Computed values

crystal, system, functional, remark, thermochemical threshold energy at 0 K [eV]
gas-phase ion-pair formation e⁻ + HfCl2(NMe2) → HfCl(NMe2)⁺ + Cl⁻ + e⁻, -, r2SCAN-D4//ωB97X-D3(BJ), not checked against measurements, 8.26
gas-phase electron-impact dissociative ionization CF₂I₂ + e⁻ → I⁺ + CF₂I + 2e⁻, -, CCSD(T)//ωB97X-D3(BJ), -, 12.24
gas-phase dissociative electron attachment e⁻ + Ir(C5Me5)(CO) → Ir(C5Me5)⁻ + CO, -, B2GP-PLYP-D3(BJ)//ωB97X-D3(BJ), not checked against measurements; a ground state's spin is unsure, 2.23
gas-phase electron-impact dissociative ionization SnCl₃ + e⁻ → Cl⁺ + SnCl₂ + 2e⁻, -, CCSD(T)//ωB97X-D3(BJ), not checked against measurements, 14.67
gas-phase dissociative electron attachment e⁻ + As(tBu)Cl2 → AsCl2 + tBu⁻, -, B2GP-PLYP-D3(BJ)//ωB97X-D3(BJ), not checked against measurements, 2.63
gas-phase dissociative ionization e⁻ + APTES → CH3CH2OSi(OCH2CH3)CH2CH2CH2NH2⁺ (rearranged) + OEt + 2 e⁻, parent molecule: (3-aminopropyl)triethoxysilane, ωB97M-V//ωB97X-D3(BJ), not checked against measurements; a structure keeps a stray imaginary mode, 8.77
gas-phase ion-pair formation e⁻ + InMe3(NMe3) → InMe3⁻ + NMe3⁺ + e⁻, -, PBE0-D3(BJ)//ωB97X-D3(BJ), not checked against measurements, 8.09
the gas-phase dissociative ionization e⁻ + Si(OMe)3(OCH2CF3) → Si(OMe)3 + OCH2CF3⁺ (rearranged) + 2 e⁻, -, PBE0-D3(BJ)//ωB97X-D3(BJ), not checked against measurements, 13.08
the gas-phase dissociative ionization e⁻ + SiMe3(vinyl) → SiMe2(vinyl) + CH3⁺ + 2 e⁻, -, r2SCAN-D4//ωB97X-D3(BJ), not checked against measurements, 13.65
gas-phase dissociative ionization e⁻ + InMeF(dmp) → InMeF⁺ + dmp + 2 e⁻, dmp: 3-dimethylaminopropyl, PBE0-D3(BJ)//ωB97X-D3(BJ), not checked against measurements, 10.35
the gas-phase dissociative electron attachment e⁻ + CHF2CF2CH2F → CHF2CF2CH2⁻ (as loosely held pieces) + F, "parent molecule: 1,1,2,2,3-pentafluoropropane", B2GP-PLYP-D3(BJ)//ωB97X-D3(BJ), not checked against measurements, 2.46
gas-phase DEA channel AlH₂(CH=CH2) + e⁻ → C₂H₃⁻ + AlH₂, -, ωB97M-V//ωB97X-D3(BJ), not checked against measurements, 3.27
gas-phase dissociative ionization e⁻ + TaCl5(NCMe) → TaCl4(NCMe) + Cl⁺ + 2 e⁻, NCMe: acetonitrile, B2GP-PLYP-D3(BJ)//ωB97X-D3(BJ), not checked against measurements, 16.59
gas-phase dissociative ionization e⁻ + PhNO2 → C6H4NO2 (SMILES O=[N+]([O-])c1[c]cccc1) + H⁺ + 2 e⁻, parent molecule: nitrobenzene, CCSD(T)//ωB97X-D3(BJ), -, 18.52
gas-phase dissociative electron attachment e⁻ + Sn(OH)(dmamp) → Sn(OH)⁻ + dmamp, dmamp: 1-dimethylamino-2-methyl-2-propoxo, r2SCAN-D4//ωB97X-D3(BJ), not checked against measurements, 2.91
the gas-phase ion-pair formation e⁻ + TeO2F2 → TeOF2⁺ + O⁻ + e⁻, -, ωB97M-V//ωB97X-D3(BJ), "not checked against measurements; unsure, as CCSD(T) disagrees", 11.25
gas-phase DEA pathway from GeH₂(OH) to the fragment anion OH⁻ and its neutral counterpart GeH₂, -, PBE0-D3(BJ)//ωB97X-D3(BJ), not checked against measurements, 1.59
gas-phase GeH₃⁺ formation via e⁻ + Si(GeH₃)F₃ → SiF₃ + GeH₃⁺ + 2e⁻, -, ωB97M-V//ωB97X-D3(BJ), not checked against measurements, 11.31
"process e⁻ + WCl₂(OH) → WCl₂⁻ + OH (DEA, gas phase)", -, CCSD(T)//ωB97X-D3(BJ), not checked against measurements; a ground state's spin is unsure, 2.75
reaction MoOFCl(g) + e⁻ → MoOCl⁺(g) + F(g) + 2e⁻, -, PBE0-D3(BJ)//ωB97X-D3(BJ), not checked against measurements, 13.84
gas-phase dissociative ionization e⁻ + C3H8 → iPr + H⁺ + 2 e⁻, parent molecule: propane, PBE0-D3(BJ)//ωB97X-D3(BJ), -, 17.60
the gas-phase dissociative ionization e⁻ + allyl → C2H3 + CH2⁺ + 2 e⁻, parent molecule: allyl radical, PBE0-D3(BJ)//ωB97X-D3(BJ), not checked against measurements, 15.81
"dissociative (e,2e) ionization of gas-phase Si(OH) to OH⁺ and neutral Si", -, PBE0-D3(BJ)//ωB97X-D3(BJ), not checked against measurements, 17.91
electron-induced dipolar dissociation of gaseous RuH₂Cl into H⁻ and RuHCl⁺, -, r2SCAN-D4//ωB97X-D3(BJ), "not checked against measurements; a species has a lower, rearranged form", 10.26
gas-phase ion-pair formation e⁻ + Si(allyl)F3 → Si(allyl)F2⁺ + F⁻ + e⁻, -, CCSD(T)//ωB97X-D3(BJ), not checked against measurements, 10.94
the gas-phase dissociative electron attachment e⁻ + InOBr → InO + Br⁻, -, B2GP-PLYP-D3(BJ)//ωB97X-D3(BJ), not checked against measurements, -0.37
gas-phase dissociative ionization e⁻ + SiMe2(NEt2) → SiMe(NEt2)⁺ + CH3 + 2 e⁻, -, ωB97M-V//ωB97X-D3(BJ), not checked against measurements, 9.38
gas-phase ion-pair formation e⁻ + HfCl(OEt) → Hf(OEt)⁺ + Cl⁻ + e⁻, -, PBE0-D3(BJ)//ωB97X-D3(BJ), not checked against measurements; the spin-orbit correction may lower a closed shell slightly too much, 7.65
"process e⁻ + AlH₃(PH₃) → AlH₃⁻ + PH₃ (DEA, gas phase)", -, B2GP-PLYP-D3(BJ)//ωB97X-D3(BJ), not checked against measurements, 0.31
gas-phase ion-pair formation e⁻ + BCl2(NEtMe) → BCl(NEtMe)⁺ + Cl⁻ + e⁻, -, PBE0-D3(BJ)//ωB97X-D3(BJ), not checked against measurements, 7.88
gas-phase dissociative ionization e⁻ + GaH3(PMe3) → GaH3⁺ (as loosely held pieces) + PMe3 + 2 e⁻, -, CCSD(T)//ωB97X-D3(BJ), not checked against measurements, 11.29
gas-phase dissociative electron attachment e⁻ + HfCp2(NH2) → HfCp(NH2)⁻ + Cp, -, PBE0-D3(BJ)//ωB97X-D3(BJ), not checked against measurements, 4.36